Computed values

Within RPBE at r²SCAN's lattice, C_O in monoclinic hafnium(IV) oxide [P2₁/c, monoclinic] (charge -2, at a 4-fold site of O, C1 symmetry, local vibrational mode: the only one) (remark: its lab check passed, but had no case like this; may lie within the host's longitudinal optical band) is found to have a harmonic vibrational wavenumber of 863 cm⁻¹.
Ta_Mo defect in a free-standing 2H-MoTe₂ monolayer was studied in HSE06 (remark: depends on the cell's size; such values missed their lab check), where its (1+/0) CTL above the VBM equals -0.18 eV, its (1+/0) CTL below the CBM equals 1.75 eV and its ε(+1/0) vs. vacuum equals -5.40 eV.